DFT results

compound; space group; theory; remark; excess enthalpy over a mechanical mixture of I4/mmm SrRu₂Ge₂ and I4/mmm SrNi₂Ge₂ [meV per atom]
RuNiSrGe₂; F222; SOGGA; doubtful: the cell and its end members may not have kept one structure; -2.678
RuNi₃Sr₂Ge₄; C222; MACE-MPA-0 (machine-learned potential); doubtful: the cell and its end members may not have kept one structure; 5.575